DFT results

Compound & Case & Theory & Remark & Total IAO charge on the outer water molecules [e] \\
\hline
aqueous [AsO(C2O4)(OH)]²⁻ & trigonal pyramidal, singlet, ligand bound by 1 carboxyl O; ligand, in any protonation state: oxalate & ωB97M-V/SMD//B3LYP-D4 with 12 explicit outer waters & - & -0.60 \\
[Ir(CH$_3$N$_5$)(OH)(H$_2$O)$_4$]²⁺ in aqueous solution & octahedral, singlet, ligand bound by 1 ring N, protonated at ring N; ligand, in any protonation state: 5-aminotetrazolate & ωB97M-V/SMD//B3LYP-D4 with 12 explicit outer waters & a structure keeps a stray imaginary mode & 0.60 \\
aqueous [VOF(OH)(H$_2$O)$_3$] complex & octahedral, doublet & ωB97M-V/SMD//B3LYP-D4 with 12 explicit outer waters & a structure keeps a stray imaginary mode & 0.22 \\
aqueous [Ca(NH$_2$OH)(OH)(H$_2$O)$_6$]⁺ ion & dodecahedral, singlet, ligand bound by 1 amine N, protonated at O on N; ligand, in any protonation state: hydroxylamine & ωB97M-V/SMD//B3LYP-D4 with 12 explicit outer waters & - & 0.19 \\
[Ru(NH$_3$)$_3$(H$_2$O)$_4$]4+ (solvent: water) & capped trigonal prismatic, singlet & ωB97M-V/SMD//B3LYP-D4 with 12 explicit outer waters & - & 0.98 \\
aqueous [Ba(C$_6$H$_6$O$_7$)(H$_2$O)$_8$] complex & bicapped square antiprismatic, singlet, ligand bound by 1 alcohol OH and 1 carboxyl O, protonated at carboxyl O and coordinated alcohol O; ligand, in any protonation state: citrate & ωB97M-V/SMD//B3LYP-D4 with 12 explicit outer waters & - & -0.02 \\
aqueous [Cr(CH$_3$N$_5$)(OH)$_2$(H$_2$O)$_3$]⁺ ion & octahedral, quartet, ligand bound by 1 ring N, protonated at ring N; ligand, in any protonation state: 5-aminotetrazolate & ωB97M-V/SMD//B3LYP-D4 with 12 explicit outer waters & - & 0.17 \\
aqueous [RuO$_2$(C$_2$O$_4$)(H$_2$O)] complex & trigonal bipyramidal, triplet, ligand bound by 2 carboxyl O; ligand, in any protonation state: oxalate & ωB97M-V/SMD//B3LYP-D4 with 12 explicit outer waters & - & 0.24 \\
aqueous [Mn(C$_5$H$_7$O$_2$)(OH)(H$_2$O)$_3$] complex & octahedral, sextet, ligand bound by 2 carbonyl O; ligand, in any protonation state: acetylacetonate & ωB97M-V/SMD//B3LYP-D4 with 12 explicit outer waters & - & -0.11 \\
aqueous [TeO2(C2H4NO2)2(OH)]⁻ & octahedral, singlet, ligand bound by 2 amine N and 1 carboxyl O; ligand, in any protonation state: glycinate & ωB97M-V/SMD//B3LYP-D4 with 12 explicit outer waters & - & -0.35 \\